Calculated properties

MACE-MPA-0 (machine-learned potential) predicts that Co3S4 [Fd-3m] (+2.25% biaxial strain in the (001) plane, other dimensions held) has a softest optical mode frequency at q = 0 (negative if unstable) of 114.8 cm-1.

PBE gives D022 tantalum trialuminide (+2% strain along [001], no Poisson relaxation) a softest optical mode frequency at q = 0 (negative if unstable) of 147.6 cm-1.

GFN1-xTB (tight binding) gives rhombohedral C1 N4 Ti4 V1 [R3m] a softest optical mode frequency at q = 0 (negative if unstable) of 91.59 cm-1.

PBE gives a sheet of W2SeTe3 (+3% uniaxial strain in its plane, at right angles to a shortest lattice vector, other dimensions held) a softest optical mode frequency at q = 0 (negative if unstable) of 69.94 cm-1.

MACE-MPA-0 (machine-learned potential) gives Ag5CuSn2 [Pmm2] a softest optical mode frequency at q = 0 (negative if unstable) of 46.32 cm-1.

PBE predicts that Li3AuF4 [I4/mmm] has a softest optical mode frequency at q = 0 (negative if unstable) of -137.3 cm-1.

PET-OMat-S (machine-learned potential) gives tetragonal Cd1 Mn1 Sb2 [P4/nmm] a softest optical mode frequency at q = 0 (negative if unstable) of -28.14 cm-1.

PET-OMat-S (machine-learned potential) predicts that a two-dimensional structure of Mo1 S4 W1 (-2% in-plane biaxial strain) has a softest optical mode frequency at q = 0 (negative if unstable) of 148.9 cm-1.

SevenNet-0 (machine-learned potential) gives tetragonal Na2 Nb1 O6 Ta1 [P4/mmm] a softest optical mode frequency at q = 0 (negative if unstable) of -135.3 cm-1.

CHGNet 0.3.0+D3(BJ) (machine-learned potential) gives orthorhombic Al1 N3 Sc2 [Immm] ((001)-plane biaxial strain: +3%) a softest optical mode frequency at q = 0 (negative if unstable) of 97.10 cm-1.

PBE gives half-Heusler HfPtSn (constrained to the TiPtSn lattice) a softest optical mode frequency at q = 0 (negative if unstable) of 169.7 cm-1, a relative permittivity εr (electronic contribution, averaged over directions) of 15.53, a directionally averaged long-wavelength refractive index of 3.941 and a birefringence (ne − no) of 0.000.

WC gives orthorhombic HfGeO4 (hafnium germanate) [Cmmm] a softest optical mode frequency at q = 0 (negative if unstable) of 114.3 cm-1.

GFN1-xTB (tight binding) predicts that CSi3 [P-4m2] has a softest optical mode frequency at q = 0 (negative if unstable) of 180.9 cm-1.

PET-MAD-S 1.6 (machine-learned potential) predicts that orthorhombic Cu1 Ti1 [Cmcm] (remark: doubtful: it relaxed to a cell whose proportions differ from the given one's by over 8%) has a softest optical mode frequency at q = 0 (negative if unstable) of 107.2 cm-1.

SevenNet-0 (machine-learned potential) gives monoclinic Ge3 N8 Si2 Sn1 [Pm] a softest optical mode frequency at q = 0 (negative if unstable) of 76.62 cm-1.

PBEsol predicts that cubic Pt3 S4 [Fd-3m] has a softest optical mode frequency at q = 0 (negative if unstable) of 84.07 cm-1.